Simulation summary

Ag2Ti7Cr2O19 [C2/m]; PBE+U; largest single-site spin moment (m_max): 2.640 μB
GeBi2Te4 [I-4m2]; PBEsol; frequency of the lowest Γ-point optical mode (negative values denote imaginary frequencies): -92.02 1/cm
Zn2CaGe2 [P4/nmm]; AM05; calculated band gap: 0.0 eV
Zr2MoHfSi4 [Pm]; PBEsol (remark: doubtful: it includes the strain energy of another functional's geometry); ΔH_f: -0.8 eV/atom